C14H12O8S4 (P-1) (+1% uniaxial strain along [001]) was studied in HSE06+D3(BJ), where its calculated Eg (direct) equals 1.593 eV and its direction-averaged hole mass mh (harmonic mean) equals 2.160 m0.
RhTlCs2Cl6 (Fm-3m, No. 225) was studied in HSE, where its calculated Eg (direct) equals 3.134 eV, its isotropic shear modulus μ (Hill approximation) equals 9.29 GPa, its polycrystalline Young's modulus (Hill) equals 24.16 GPa, its C11 equals 43.28 GPa, its C12 equals 8.58 GPa and its C44 equals 5.95 GPa.
CsPbBr3 (P4/mbm) (-3% uniaxial strain along [100], other dimensions held) was studied in HSE, where its calculated Eg (direct) equals 2.422 eV, its total energy per atom referenced to zero strain equals 3.057 meV per atom and its longitudinal stress in uniaxial tension (+) or compression (−) equals -0.764 GPa.
Cd2Hg2ZnSe3S2 (Cm) (+1% biaxial strain in the (100) plane) was studied in evGW0@r²SCAN, where its calculated Eg (direct) equals 0.859 eV.
Within HSE, Al5B2P5As2 (Imm2) is found to have a calculated Eg (direct) of 1.301 eV.
Within GW (G0W0@HSE06), ZnBa3Se4 (R-3c, No. 167) (uniaxial [0001] strain of -0.8%) is found to have a calculated Eg (direct) of 3.179 eV and a median photon energy of the optical transitions of 6.981 eV.
potassium uranate (K2UO4) (I4/mmm, No. 139) ((100)-plane biaxial strain: +3%, cell clamped out of plane) was studied in HSE, where its calculated Eg (direct) equals 4.059 eV.
Within HSE06@PBE, InNaSe2 (R-3m, No. 166) (lattice fixed to that of NaInS2) is found to have a calculated Eg (direct) of 2.178 eV.
RbPbBi (P63mc) (+3% biaxial strain in the (11-20) plane, other dimensions held) was studied in N12 (remark: doubtful: the gap is so narrow that the bands may be crossed or inverted), where its calculated Eg (direct) equals 0.398 eV.
C10H10O4S2 (P-1, No. 2) (external pressure of 8 GPa) was studied in HSE06+D3, where its calculated Eg (direct) equals 3.828 eV and its direction-averaged hole mass mh (harmonic mean) equals 0.987 m0.
Hg4Mg3Se7 (R3m, No. 160) (ordered, space group R3m, 43% unlike pairs) was studied in HSE, where its calculated Eg (direct) equals 0.761 eV and its E_rel (reference: R3m ordering, 14% unlike pairs) equals 1.493 meV per atom.
Ca2HfO4 (I4/mmm) was studied in LDA, where its calculated Eg (direct) equals 3.735 eV.
Within vdW-DF3-opt2, chalcopyrite copper aluminum diselenide (uniaxial [001] strain of -1%) is found to have a calculated Eg (direct) of 0.927 eV. When unstrained CuAlSe2 (chalcopyrite, I-42d) is measured, the band gap is 2.7 eV (298 K).
Within LDA, PtZrHfS6 (Cm, No. 8) is found to have a calculated Eg (direct) of 1.055 eV.
Tl4SiGeS10 (P1, No. 1) was studied in HSE, where its calculated Eg (direct) equals 1.981 eV.
K4CuAgSbBi (Cm, No. 8) (uniaxial [001] strain of +1.5%) was studied in GLLB-SC, where its calculated Eg (direct) equals 2.556 eV.
MgMoN2 (P63/mmc) (+1.5% biaxial strain in the (0001) plane) was studied in PBE0@PBE, where its calculated Eg (direct) equals 2.898 eV.
cinnabar-type HgSe (P3221) (at 0.5 GPa) was studied in HSE, where its calculated Eg (direct) equals 1.422 eV. In the lab, HgSe (F-43m) at ambient pressure shows a band gap of 0.0 eV (zero-gap material).
AlLiSiGeO6 (P2, No. 3) ((010)-plane biaxial strain: +1%, cell clamped out of plane) was studied in LAK, where its calculated Eg (direct) equals 4.918 eV.
TaLaMg2O6 (R-3, No. 148) (external pressure of 2.5 GPa) was studied in HSE, where its calculated Eg (direct) equals 5.949 eV and its median photon energy of the optical transitions equals 10.33 eV.
Within HSE, RuMo2Te4 (P-1, No. 2) is found to have a calculated Eg (direct) of 0.472 eV.
Within r²SCAN0, InKF3 (R3, No. 146) is found to have a calculated Eg (direct) of 5.562 eV.
Within WC, ordered Zr0.75Ti0.25O2 (I-42m, No. 121) is found to have a calculated Eg (direct) of 3.531 eV.
Within rev-vdW-DF2, Ga2Se3S2 (Cm, No. 8) is found to have a calculated Eg (direct) of 1.374 eV.
Within r²SCAN+rVV10, C10H4Br2N4S4 (P2_1/c, No. 14) (external pressure of 1 GPa) is found to have a calculated Eg (direct) of 1.374 eV.
Within GLLB-SC, AlSe2 (P1, No. 1) (lattice fixed to that of GaSe2) is found to have a calculated Eg (direct) of 2.342 eV.
Sn2RbAgO3 (R-3m, No. 166) was studied in r²SCAN, where its calculated Eg (direct) equals 1.071 eV.
Within vdW-DF-cx, Cd2GeSe4 (I-42m, No. 121) is found to have a calculated Eg (direct) of 1.367 eV.
Within MN12-SX, K2MgCl2I2 (I4/mmm) (at 1 GPa) is found to have a calculated Eg (direct) of 4.944 eV and a median photon energy of the optical transitions of 9.245 eV.
AsNO2F6 (C2/m, No. 12) (external pressure of 1 GPa) was studied in DD-PBE0, where its calculated Eg (direct) equals 9.868 eV.
Within GGA-PBEsol, In4Ga3As4Sb3 (R3m, No. 160) (external pressure of 8 GPa) is found to have a calculated Eg (direct) of 0.254 eV.
Within HSE, Cd4BeS5 (I-4, No. 82) (+0.75% isotropic strain within the (001) plane) is found to have a calculated Eg (direct) of 2.576 eV, a direction-averaged hole mass mh (harmonic mean) of 0.421 m0, a total energy per atom referenced to zero strain of 0.424 meV per atom and a half-trace of the in-plane stress tensor (compression negative) of 0.507 GPa.